First-principles data

With optB88-vdW//rev-vdW-DF2, we obtain for the reaction cyclo[C(C)CCC(C)CHCH]* → CCCHCHC(C)CC* on Ru(10-15) (remark: the same calculation in rev-vdW-DF2 missed its lab check) an activation barrier relative to the adsorbed reactant of 1.09 eV.

With r2SCAN-D4//ωB97X-D3(BJ), we obtain for gaseous MnCl(CO)3 (name: tricarbonylchloromanganese) (remark: not checked against measurements; the double hybrid and the other functionals disagree) a vertical ionization energy of 9.39 eV and a vertical photodetachment energy of the anion of 2.52 eV.

With harmonic transition-state theory on optB88-vdW//rev-vdW-DF2, we obtain for CH3CCH* ⟶ CH2CCH* + H* at the Si-terminated (011) facet of PtSi (lattice constants b < a < c) (remark: the same calculation in rev-vdW-DF2 missed its lab check on barriers; no saddle, as the path falls straight to the products) a log10 kf(200 °C) in s⁻¹ of -0.8, a log10 kf(300 °C) in s⁻¹ of 1.6, a log10 kf(400 °C) in s⁻¹ of 3.4, a base-10 logarithm of the per-site reverse rate constant in s⁻¹ at 300 °C and unit coverages of 4.7 and a common logarithm of the reaction probability per molecule striking the surface from the gas at 300 °C of 0.0.

With optB88-vdW//r2SCAN+rVV10, we obtain for the reaction Ru(CO)3(tmm·H)* + H2 → RuH(CO)3(tmm·H)* + H* (with that H on an atom that held the fragment, and then RuC7H8O3 leaves to the gas) on surface product of Ru(tmm)(CO)3 + O-H* → O-Ru(CO)3(tmm·H)* on a-TiO2 with 4.1 OH sites per square nanometer (supercell area of 1.46 nm²) (remark: not checked against measurements; one patch of a glass that a learned potential made) a ΔE_rxn (separated reactants → adsorbed products) of -0.27 eV, a ΔE, separated reactants → separated products of 0.77 eV and a desorption energy E_des of the gas-phase product of 1.04 eV.

With BEEF-vdW on rev-vdW-DF2 geometries, we obtain for an ordered monolayer of the thiol C11H24S (R-SH → RS* + ½ H2, R = undecyl) on clean Au(111) (4.58 × 10¹⁴ molecules/cm², 1 per cell) (remark: this kind of calculation missed its lab check; without the metal adatoms that real thiolates bind; such changes were mostly too negative; without the herringbone reconstruction) a ΔWF upon coating of -1.28 eV.

With transition-state theory on r2SCAN+rVV10, we obtain for bis(ethylcyclopentadienyl)ruthenium adsorbed on a full inhibitor layer of bis(dimethylamino)dimethylsilane (bound by SiMe2(NMe2)2 + H* → SiC4H12N* + C2H7N; 2.0 per nm²), less one molecule per cell, on β-Si3N4(0001) with 6.0 OH and 6.0 NH per nm² (1.50 nm² cell, gas at 10 Pa) (remark: not checked against measurements; the slab has a lower form; with estimated vibrations) a log10 of the equilibrium fractional coverage by the intact molecule at 250 °C, ignoring reactions of -4.1.

Calculations on an O atom (bonded to 1 In and 2 Ga; 3.66 Å from the defect) at an O vacancy holding one H (charge -1; as H on metal; the missing O was bonded to 1 In, 1 Ga and 1 Zn; nearest metals In at 2.2 Å, In at 2.6 Å, Ga at 3.3 Å, Zn at 3.6 Å and Ga at 3.8 Å) in amorphous In-Ga-Zn oxide (In:Ga:Zn = 2:1:1) with HSE06 on r2SCAN geometries (remark: such values missed their lab check; a learned potential made the glass; it may ionize in a larger cell; metals trap two of the electrons, and in HSE06 such forms are almost never as stable as charge +1; includes a lasting rearrangement of the glass) yield a ¹⁷O quadrupole coupling C_Q (eQV_zz/h) of 5.73 MHz.

With scalar-relativistic LDA, we obtain for an isolated neutral He–La atom pair (lowest potential curve found, separated-atom asymptote set to zero) (remark: not checked against measurements) a two-body interaction energy at 0.1 Å separation of 7561.5 eV, a two-body interaction energy at 0.125 Å separation of 5241.3 eV, a two-body interaction energy at 0.15 Å separation of 3840.9 eV, a two-body interaction energy at 0.2 Å separation of 2276.9 eV, a two-body interaction energy at 0.25 Å separation of 1443.2 eV and a two-body interaction energy at 0.3 Å separation of 959.2 eV.

Calculations on a Zn atom (bonded to 4 O; to 5 O without the defect; 2.56 Å from the defect) at an O vacancy (charge +2; the missing O was bonded to 1 Ga and 3 Zn; nearest metals Zn at 2.2 Å, Zn at 2.4 Å, Ga at 2.4 Å, Zn at 2.6 Å and Ga at 3.1 Å) in amorphous In-Ga-Zn oxide (In:Ga:Zn = 1:1:4) with LAK on r2SCAN geometries (remark: such values missed their lab check; a learned potential made the glass) yield a ⁶⁷Zn NMR quadrupolar coupling parameter C_Q of 27.9 MHz.

With PBEsol, we obtain for T′-La2PdO4 (I4/mmm, #139) (r2SCAN-optimized geometry) (remark: it has a gap, or nearly one, in some functional, so may be no metal) a product of bulk resistivity and electron mean free path for current along a, with constant mean free path of 21.7 ×10⁻¹⁶ Ω m², a ρλ along the c axis at constant λ of 6790 ×10⁻¹⁶ Ω m² and a product of bulk resistivity and electron mean free path ρ0λ (constant λ, conductivity averaged over directions) of 32.5 ×10⁻¹⁶ Ω m².

Calculations on the ligand redistribution Ta(CH3O)5(g) + BH3(g) → TaH(CH3O)4(g) + BH2OCH3(g) with PBE0-D3(BJ)//ωB97X-D3(BJ) (remark: not checked against measurements) yield a ΔrH(298 K) of -32.7 kJ mol⁻¹.

With PBEsol, we obtain for anatase TiO2 with 4 interstitial H and 1 Ti vacancy in 16 formula units (most stable of the configurations tested, unstressed P-4 structure, axes as in ideal anatase with a ≤ b) (remark: the same calculation in PBEsol on the r2SCAN+rVV10 structure missed its lab check) an electronic dielectric constant along a of 6.59, a high-frequency dielectric constant along b of 6.59 and an ε∞ along c of 5.77.